When the (10-10) surface of Sc3ZnAl3Ge2 (P-62m) (5.9 Å film) is calculated with HSE06 (remark: doubtful: it includes the strain energy of another functional's geometry), the surface formation energy is 1.20 J/m^2.
When the Zr_Ag^{×} defect in Zr2AgAl (P4/mmm) (32-atom host supercell, chemical potentials taken from the elemental phases) is calculated with PBEsol, the E_form is 0.95 eV.
We ran r2SCAN on a neutral Cu vacancy in TiCo4Cu (F-43m) (24-atom cell) (remark: doubtful) and found that its avg. 1NN radial relaxation around the defect (+ outward, − inward) is 0.003 Å and its greatest distance moved by any host atom is 0.012 Å.
When YPd3Au4 (I4/mmm) is calculated with r2SCAN, the cell length a is 4.150 Å, the lattice parameter c is 16.22 Å, the crystallographic density D_x is 14.22 g/cm3, the ⟨d_NN⟩ is 2.834 Å and the smallest interatomic separation is 2.800 Å.
When Y8C3N (R-3m) is calculated with SCAN+rVV10, the electronic DOS in a window of about ±0.4 eV centered on the Fermi energy is 0.685 states/eV per atom.
When a (110) slab of VPd2Zn (P4/mmm) (7.7-Å-thick slab) is calculated with r2SCAN, the magnetic moment per atom is 0.53 μB/atom.
We ran LDA on KNaNb2S6 (Cm) (remark: doubtful: it includes the strain energy of another functional's geometry) and found that its E_form is -1.11 eV/atom.
When undoped AgGaS2 (chalcopyrite, I-42d) is measured, the band gap is 2.73 eV (300 K). When vanadium substituting for silver in tetragonal AgGaS2 (1 of 8 replaced) is calculated with HSE06, the calculated largest E_g near the Fermi energy is 1.084 eV, the calculated occupied-unoccupied gap is 0.262 eV, the cell spin magnetic moment is 3.999 μ_B and the maximum spin magnetic moment on a single atom is 2.982 μ_B.
We ran PBEsol on a neutral Cd vacancy (site 4 of 4) in Cd4Zn2S5Se (P3m1) (36-atom cell) (remark: doubtful) and found that its cell spin magnetic moment is 0.215 μ_B and its maximum spin magnetic moment on a single atom is 0.031 μ_B.
When Cs3RhF6 (R-3) is calculated with r2SCAN, the cell length a is 6.833 Å and the lattice parameter c is 15.82 Å.
We ran SevenNet-0 (machine-learned potential) on Rh3Co5 (P2/m) and found that its shear modulus (VRH average) is 55.95 GPa, its isotropic Young's modulus in the Voigt–Reuss–Hill (VRH) scheme is 151.8 GPa, its polycrystalline Poisson's ratio ν (Hill average) is 0.357, its polycrystalline longitudinal sound velocity is 4.924 km s⁻¹, its polycrystalline transverse sound velocity is 2.323 km s⁻¹ and its elastic Debye temperature θ_D is 339.2 K.
We ran PBEsol on YTi2Rh2 (I4/mmm) and found that its E_form is -0.64 eV/atom.
We ran HSE06 on a (100) slab of ScHfIr2 (I4/mmm) (8.8-Å-thick slab) and found that its E_vac − E_F is 4.28 eV.
When the (001) surface of Ni2B (Pnma) (6.2 Å film) is calculated with HSE12, the electronic DOS in a window of about ±0.2 eV centered on the Fermi energy is 0.254 states/eV per atom.
We ran DD-RSH-CAM on the La_Gd defect in M'-type GdTaO4 (1 of 4 replaced) and found that its calculated largest E_g near the Fermi energy is 6.660 eV, its calculated occupied-unoccupied gap is 6.660 eV, its cell spin magnetic moment is 21 μ_B and its maximum spin magnetic moment on a single atom is 6.921 μ_B.
We ran GLLB-SC on Ba3SbClBr2 (P4/mmm) and found that its calculated energy gap is 2.25 eV.
When a (11-20) slab of V2AlN (P63/mmc) (5.7-Å-thick slab) is calculated with r2SCAN, the surface formation energy is 2.50 J/m^2.
When a neutral Cu-on-Ga antisite in Sc4Pd2CuGa (R-3m) (32-atom cell) is calculated with r2SCAN, the avg. 1NN radial relaxation around the defect (+ outward, − inward) is -0.013 Å and the greatest distance moved by any host atom is 0.051 Å.
When a neutral Ag vacancy in Cs3AgF4 (Immm) (32-atom cell) is calculated with RS-DDH, the calculated largest E_g near the Fermi energy is 3.306 eV, the calculated occupied-unoccupied gap is 2.699 eV, the cell spin magnetic moment is 1 μ_B and the maximum spin magnetic moment on a single atom is 0.614 μ_B.
We ran r2SCAN+SOC on the Cu_Mo^{×} defect (8-fold site) in Nb5Mo4Cu (P4/mmm) (40-atom host supercell, chemical potentials taken from the elemental phases) (remark: doubtful: it includes the strain energy of another functional's geometry) and found that its E_form is 0.86 eV.
We ran PBEsol on the H_i^{×} defect in BaSrAl4O8 (Imm2) (cell size N_atoms = 28) and found that its greatest distance moved by any host atom is 0.283 Å.
We ran HSE06 on the v_Pb^{×} defect in PbCd2STe2 (P3m1) (cell size N_atoms = 24) and found that its calculated largest E_g near the Fermi energy is 1.288 eV and its calculated occupied-unoccupied gap is 0.000 eV.
We ran HSE06 on the Cd_In defect (site 2 of 2) in In2B5N7 (Cm) (16.7% Cd-doped) (remark: doubtful) and found that its cell spin magnetic moment is 0.000 μ_B and its maximum spin magnetic moment on a single atom is 0.148 μ_B.
When CoS2Cl2 (C2/m) is calculated with r2SCAN+rVV10, the mean atomic volume is 20.3 Å^3/atom.